interstitial H at the Σ5 (310)[001] symmetric tilt grain boundary in bcc Mo, 52-site bicrystal (narrowest width 5.2 Å, GBs 13 Å apart) with one H per 0.31 nm² of GB, stretched normal to the GB plane at 0 K with the lateral cell vectors frozen; DFT-r2SCAN (remark: not checked against measurements; usually a few % past an instability); ideal tensile strength (the highest normal stress): 27.2 GPa
titanium nitride in Fm-3m, stretched along [210], otherwise unconstrained; DFT-r2SCAN (remark: this method missed its lab check; in r2SCAN an instability sets in before the peak); ideal tensile strength (first peak of the true stress): 37.5 GPa; ratio of the ideal strength to the Young's modulus: 0.073
AlN in P63mc, ordered alloy with C on 1 of 8 Al sites, wurtzite structure, neutral Al7CN8 cell of symmetry P3m1, in tension along [0001], other stresses relaxed; RPBE (remark: not checked against measurements; earlier instabilities weren't tested; the crystal gives way abruptly); ideal tensile strength (first peak of the true stress): 21.1 GPa; engineering tensile strain at the peak stress: 8.1 %
Bi substituting for Al at the Σ7 (321)[-111] symmetric tilt grain boundary in fcc Al, 52-site bicrystal (narrowest width 4.9 Å, GBs 14 Å apart) with one Bi per 0.30 nm² of GB, stretched normal to the GB plane at 0 K with the lateral cell vectors frozen; DFT-PBEsol (remark: not checked against measurements; a rearranged structure's, as it gave way in part first, so it may depend much on the loading steps; usually a few % past an instability); ideal tensile strength (the highest normal stress): 8.1 GPa